- cyclic CH₂CH₂CH₂CH₂CH₂CH₂CHCH adsorbed on the Rh(111) surface: rev-vdW-DF2 adsorption-induced change in zero-point energy -0.01 eV, sum of net atomic Bader charges over the adsorbate 0.01 e, adsorbate-induced work function change, one adsorbate per 1.01 nm² -1.09 eV, highest adsorbate normal-mode frequency (harmonic approximation) 2978 cm⁻¹
- CH3NCH2 adsorbed on N/Ti-terminated TiN(100): rev-vdW-DF2 adsorption-induced change in zero-point energy 0.04 eV, sum of net atomic Bader charges over the adsorbate -0.14 e, adsorbate-induced work function change, one adsorbate per 1.07 nm² -0.45 eV, highest adsorbate normal-mode frequency (harmonic approximation) 3079 cm⁻¹
- AlH2(Me-amd) adsorbed on Ru(0001), Me-amd: N,N'-dimethylacetamidinate: rev-vdW-DF2 (remark: some starts fell apart, so it may be short-lived) adsorption-induced change in zero-point energy 0.01 eV, sum of net atomic Bader charges over the adsorbate 0.64 e, adsorbate-induced work function change, one adsorbate per 1.02 nm² -1.66 eV, highest adsorbate normal-mode frequency (harmonic approximation) 3057 cm⁻¹
- Al(CH₃CH(CH₂)CH₃)2(Me-amd) adsorbate on the (Al,Ir)-terminated IrAl(110) slab, Me-amd: N,N'-dimethylacetamidinate: rev-vdW-DF2 adsorption-induced change in zero-point energy 0.01 eV, sum of net atomic Bader charges over the adsorbate 0.01 e, adsorbate-induced work function change, one adsorbate per 1.79 nm² -0.86 eV, highest adsorbate normal-mode frequency (harmonic approximation) 3085 cm⁻¹
- cyclo[CH2CH2CH2CH2CH2CH2] adsorbed on Si-terminated tetragonal MoSi2(112): rev-vdW-DF2 adsorption-induced change in zero-point energy 0 eV, sum of net atomic Bader charges over the adsorbate -0.05 e, adsorbate-induced work function change, one adsorbate per 1.24 nm² -0.10 eV, highest adsorbate normal-mode frequency (harmonic approximation) 2956 cm⁻¹
- CH₂NCCH on the mixed nickel/silicon-terminated NiSi (111) surface: rev-vdW-DF2 adsorption-induced change in zero-point energy 0.09 eV, sum of net atomic Bader charges over the adsorbate -2.58 e, adsorbate-induced work function change, one adsorbate per 1.16 nm² -0.32 eV, highest adsorbate normal-mode frequency (harmonic approximation) 3006 cm⁻¹
- CH₃CHCHCCH_ads on molybdenum (321): rev-vdW-DF2 adsorption-induced change in zero-point energy -0.03 eV, sum of net atomic Bader charges over the adsorbate -1.65 e, adsorbate-induced work function change, one adsorbate per 1.11 nm² -0.48 eV, highest adsorbate normal-mode frequency (harmonic approximation) 3010 cm⁻¹
- Ti(N(CH3)2)3Cp adsorbed on Si-terminated TiSi(210) (axes b < c < a): rev-vdW-DF2 adsorption-induced change in zero-point energy 0.01 eV, sum of net atomic Bader charges over the adsorbate -0.07 e, adsorbate-induced work function change, one adsorbate per 1.95 nm² -0.58 eV, highest adsorbate normal-mode frequency (harmonic approximation) 3147 cm⁻¹
- MoOBr₂ adsorbed on the Si-terminated Mo₃Si(110) surface: rev-vdW-DF2 adsorption-induced change in zero-point energy 0.03 eV, sum of net atomic Bader charges over the adsorbate -1.58 e, adsorbate-induced work function change, one adsorbate per 1.35 nm² 0.34 eV, highest adsorbate normal-mode frequency (harmonic approximation) 523 cm⁻¹
- Mo/N-terminated β-Mo₂N(001) with adsorbed (CH₃)₃CNH₂: rev-vdW-DF2 adsorption-induced change in zero-point energy 0.04 eV, sum of net atomic Bader charges over the adsorbate 0.01 e, adsorbate-induced work function change, one adsorbate per 1.08 nm² -0.97 eV, highest adsorbate normal-mode frequency (harmonic approximation) 3345 cm⁻¹
- Al(C2H5)2Cp adsorbed on Al-terminated γ-TiAl(110): rev-vdW-DF2 (remark: some starts fell apart, so it may be short-lived) adsorption-induced change in zero-point energy 0 eV, sum of net atomic Bader charges over the adsorbate -0.83 e, adsorbate-induced work function change, one adsorbate per 1.83 nm² -0.28 eV, highest adsorbate normal-mode frequency (harmonic approximation) 3139 cm⁻¹
- W((CH3)3CN)2(N(CH3)2)2 adsorbed on Si-terminated tetragonal WSi2(112): rev-vdW-DF2 adsorption-induced change in zero-point energy 0.18 eV, sum of net atomic Bader charges over the adsorbate -0.57 e, adsorbate-induced work function change, one adsorbate per 1.66 nm² -1.34 eV, highest adsorbate normal-mode frequency (harmonic approximation) 3055 cm⁻¹
- Co(acac)3 adsorbed on Co/Si-terminated CoSi(100), acac: acetylacetonate: rev-vdW-DF2 adsorption-induced change in zero-point energy -0.06 eV, sum of net atomic Bader charges over the adsorbate -0.84 e, adsorbate-induced work function change, one adsorbate per 1.56 nm² -1.35 eV, highest adsorbate normal-mode frequency (harmonic approximation) 3120 cm⁻¹
- Al(N(CH3)2)2Cp adsorbed on Al-terminated Al3Ti(110): rev-vdW-DF2 adsorption-induced change in zero-point energy 0.07 eV, sum of net atomic Bader charges over the adsorbate -1.18 e, adsorbate-induced work function change, one adsorbate per 1.87 nm² -0.66 eV, highest adsorbate normal-mode frequency (harmonic approximation) 3160 cm⁻¹
- WO₂Br_ads on tungsten (110): rev-vdW-DF2 adsorption-induced change in zero-point energy 0.02 eV, sum of net atomic Bader charges over the adsorbate -1.48 e, adsorbate-induced work function change, one adsorbate per 1.14 nm² 0.33 eV, highest adsorbate normal-mode frequency (harmonic approximation) 696 cm⁻¹
- Ni(EtCp)2 adsorbed on Ni-terminated δ-Ni2Si(100) (axes b < a < c): rev-vdW-DF2 adsorption-induced change in zero-point energy 0 eV, sum of net atomic Bader charges over the adsorbate 0.01 e, adsorbate-induced work function change, one adsorbate per 1.57 nm² -0.90 eV, highest adsorbate normal-mode frequency (harmonic approximation) 3150 cm⁻¹
- adsorbed HCp on the (0001) surface of Ti₅Si₃ terminated by both silicon and titanium: rev-vdW-DF2 (remark: the program warned about an electronic state) adsorption-induced change in zero-point energy -0.02 eV, sum of net atomic Bader charges over the adsorbate -1.14 e, adsorbate-induced work function change, one adsorbate per 1.44 nm² -0.53 eV, highest adsorbate normal-mode frequency (harmonic approximation) 3121 cm⁻¹
- Al(CH3CH(CH2)CH3)2(EtCp) adsorbed on Al-terminated RuAl(100): rev-vdW-DF2 adsorption-induced change in zero-point energy -0.09 eV, sum of net atomic Bader charges over the adsorbate -1.76 e, adsorbate-induced work function change, one adsorbate per 1.61 nm² -0.04 eV, highest adsorbate normal-mode frequency (harmonic approximation) 3049 cm⁻¹
- SiO on the mixed aluminum/rhodium-terminated RhAl (110) surface: rev-vdW-DF2 adsorption-induced change in zero-point energy 0.06 eV, sum of net atomic Bader charges over the adsorbate -0.29 e, adsorbate-induced work function change, one adsorbate per 1.01 nm² 0.10 eV, highest adsorbate normal-mode frequency (harmonic approximation) 871 cm⁻¹
- AlH(CH₃)Cl on the mixed aluminum/nickel-terminated NiAl (110) surface: rev-vdW-DF2 adsorption-induced change in zero-point energy 0.03 eV, sum of net atomic Bader charges over the adsorbate 0.04 e, adsorbate-induced work function change, one adsorbate per 0.94 nm² -0.04 eV, highest adsorbate normal-mode frequency (harmonic approximation) 3011 cm⁻¹
- SiH3I adsorbed on Si-terminated ZrSi2(021) (axes c < a < b): rev-vdW-DF2 adsorption-induced change in zero-point energy 0.02 eV, sum of net atomic Bader charges over the adsorbate -0.15 e, adsorbate-induced work function change, one adsorbate per 0.92 nm² 0.21 eV, highest adsorbate normal-mode frequency (harmonic approximation) 2197 cm⁻¹
- CH₂NH on the mixed hafnium/nitrogen-terminated HfN (100) surface: rev-vdW-DF2 adsorption-induced change in zero-point energy 0 eV, sum of net atomic Bader charges over the adsorbate -1.10 e, adsorbate-induced work function change, one adsorbate per 1.03 nm² 0.23 eV, highest adsorbate normal-mode frequency (harmonic approximation) 3380 cm⁻¹
- AlH2(iPr-amd) adsorbed on Al/Co-terminated CoAl(110), iPr-amd: N,N'-diisopropylacetamidinate: rev-vdW-DF2 adsorption-induced change in zero-point energy -0.01 eV, sum of net atomic Bader charges over the adsorbate 0.42 e, adsorbate-induced work function change, one adsorbate per 1.6 nm² -1.20 eV, highest adsorbate normal-mode frequency (harmonic approximation) 3068 cm⁻¹
- C₂H₂ on the mixed aluminum/scandium-terminated Al₃Sc (111) surface: rev-vdW-DF2 adsorption-induced change in zero-point energy 0.07 eV, sum of net atomic Bader charges over the adsorbate -1.63 e, adsorbate-induced work function change, one adsorbate per 1.16 nm² -0.11 eV, highest adsorbate normal-mode frequency (harmonic approximation) 2973 cm⁻¹
- SiFI₃ adsorbed on CsCl-type RuSi(110) with Ru/Si termination: rev-vdW-DF2 (remark: some starts fell apart, so it may be short-lived) adsorption-induced change in zero-point energy 0.01 eV, sum of net atomic Bader charges over the adsorbate 0.08 e, adsorbate-induced work function change, one adsorbate per 0.97 nm² -0.57 eV, highest adsorbate normal-mode frequency (harmonic approximation) 844 cm⁻¹
- adsorbed PF₃ on the Si-terminated (011) surface of MnP-type RhSi (axis convention b < a < c): rev-vdW-DF2 adsorption-induced change in zero-point energy 0.05 eV, sum of net atomic Bader charges over the adsorbate -0.03 e, adsorbate-induced work function change, one adsorbate per 1.58 nm² 0.15 eV, highest adsorbate normal-mode frequency (harmonic approximation) 809 cm⁻¹
- SiClI₃ adsorbed on the Si-terminated NbSi₂(10-12) surface: rev-vdW-DF2 adsorption-induced change in zero-point energy 0.01 eV, sum of net atomic Bader charges over the adsorbate -0.06 e, adsorbate-induced work function change, one adsorbate per 1.53 nm² -0.34 eV, highest adsorbate normal-mode frequency (harmonic approximation) 528 cm⁻¹
- Al(dmap)(CH3)2 adsorbed on Ni(111), dmap: 1-dimethylamino-2-propoxide: rev-vdW-DF2 adsorption-induced change in zero-point energy 0 eV, sum of net atomic Bader charges over the adsorbate 0.03 e, adsorbate-induced work function change, one adsorbate per 1.32 nm² -1.54 eV, highest adsorbate normal-mode frequency (harmonic approximation) 3043 cm⁻¹
- SiF₂_ads on iridium (211): rev-vdW-DF2 adsorption-induced change in zero-point energy 0.06 eV, sum of net atomic Bader charges over the adsorbate 0.55 e, adsorbate-induced work function change, one adsorbate per 1.09 nm² 0.41 eV, highest adsorbate normal-mode frequency (harmonic approximation) 867 cm⁻¹
- adsorbed Al(C₂H₅)Cl₂ on Al-terminated θ-CuAl₂(001): rev-vdW-DF2 adsorption-induced change in zero-point energy 0.01 eV, adsorbate-induced work function change, one adsorbate per 1.46 nm² 0.08 eV, highest adsorbate normal-mode frequency (harmonic approximation) 2978 cm⁻¹
- SiH₃N(C(CH₃)(NCH₃))(CH₃) fragment on the NiSi₂(111) surface terminated by Si: rev-vdW-DF2 adsorption-induced change in zero-point energy 0.03 eV, sum of net atomic Bader charges over the adsorbate -0.18 e, adsorbate-induced work function change, one adsorbate per 1.15 nm² -1.37 eV, highest adsorbate normal-mode frequency (harmonic approximation) 3057 cm⁻¹
- CH₃CHCH₂ adsorbed on the nitrogen-terminated (10-11) face of epsilon-phase TaN: rev-vdW-DF2 adsorption-induced change in zero-point energy 0.01 eV, sum of net atomic Bader charges over the adsorbate -0.80 e, adsorbate-induced work function change, one adsorbate per 1.12 nm² -0.40 eV, highest adsorbate normal-mode frequency (harmonic approximation) 3029 cm⁻¹